When the neutral tellurium vacancy (V_Te) (site 4 of 4) in molybdenum rhenium telluride Mo₃ReTe₈ (space group #25) (24-atom cell, from the pure elements) is calculated with PET-OMat-S (machine-learned potential) (remark: doubtful: it includes the strain energy of another functional's geometry), the formation energy is 2.7 eV.
When a neutral sulfur antisite on the tellurium site (S_Te) (site 1 of 2) in Pb₄SSeTe₂ (space group #25) (32-atom cell, from the pure elements) is calculated with DFT (r2SCAN), the formation energy is -0.3 eV.
We ran DFT-PBE on the neutral germanium vacancy (V_Ge) (site 2 of 3) in CGeSi₂ (space group #156) (36-atom cell, from the pure elements) (remark: doubtful) and found that its formation energy is -0.4 eV.
When the neutral lanthanum vacancy (V_La) in rocksalt AsLa (space group #225) (32-atom cell, La-rich) is calculated with vdW-DF (remark: doubtful: it includes the strain energy of another functional's geometry), the formation energy is 6.3 eV.
When the neutral nitrogen vacancy (V_N) (next to 4 Al and 2 Sc) in ordered Sc₀.₅Al₀.₅N (space group #123) (32-atom cell, from the pure elements) is calculated with DFT (LDA) (remark: doubtful: it includes the strain energy of another functional's geometry), the formation energy is 3.8 eV.
When a neutral Al vacancy in Sc3AlN4 (space group R-3m) (32-atom cell, from the pure elements) is calculated with DFT (LDA) (remark: doubtful: it includes the strain energy of another functional's geometry), the formation energy is 8.4 eV.
When the neutral molybdenum vacancy (V_Mo) in ordered W₀.₅Mo₀.₅B₂ (space group #160) (24-atom cell, from the pure elements) is calculated with DFT (r2SCAN) (remark: doubtful: it includes the strain energy of another functional's geometry), the formation energy is 2.7 eV.
When the neutral tellurium vacancy (V_Te) (site 2 of 5) in gallium telluride Ga₇Te₁₀ (space group #155) (34-atom cell, Te-rich) is calculated with optB86b-vdW (remark: doubtful: it includes the strain energy of another functional's geometry), the formation energy is 1.1 eV.
When the neutral oxygen vacancy (V_O) (site 1 of 4) in ordered Sn₀.₇₅Ge₀.₂₅O₂ (space group #47) (24-atom cell, from the pure elements) is calculated with DFT-PBEsol, the formation energy is 4.1 eV.
When a neutral Y vacancy in YB6 (space group Pm-3m) (28-atom cell, Y-rich) is calculated with DFT-PBEsol, the formation energy is 3.3 eV.
When the neutral selenium vacancy (V_Se) (site 4 of 7) in GeIn₃SbSe₇ (space group #156) (36-atom cell, from the pure elements) is calculated with DFT (LDA) (remark: doubtful: it includes the strain energy of another functional's geometry), the formation energy is 1.7 eV.
When the neutral gallium vacancy (V_Ga) (site 1 of 4) in B₂Ga₄P₅Sb (space group #156) (36-atom cell, from the pure elements) is calculated with rev-vdW-DF2 (remark: doubtful: it includes the strain energy of another functional's geometry), the formation energy is 1.7 eV.
We ran rSCAN on the neutral germanium vacancy (V_Ge) in ordered Ge₀.₁₂₅Si₀.₈₇₅ (space group #121) (32-atom cell, Ge-rich) (remark: doubtful: it includes the strain energy of another functional's geometry) and found that its formation energy is 3.8 eV.
We ran DFT (r2SCAN) on a neutral P vacancy (next to 1 Al, 1 Ga and 2 In) in In2AlGaP3As (space group Amm2) (32-atom cell, from the pure elements) and found that its formation energy is 3.2 eV.
When a neutral V vacancy in MoVS2Se2 (space group P-6m2) (24-atom cell, from the pure elements) is calculated with DFT (r2SCAN) (remark: doubtful: it includes the strain energy of another functional's geometry), the formation energy is 5.9 eV.
We ran DFT (r2SCAN) on a neutral As vacancy (next to 3 Al and 1 Ga) in GaAl2PAs2 (space group P3m1) (under +1.5% of biaxial strain in the (0001) plane (on the ordered crystal's own axes), 24-atom cell, from the pure elements) (remark: doubtful: it includes the strain energy of another functional's geometry) and found that its formation energy is 4.4 eV.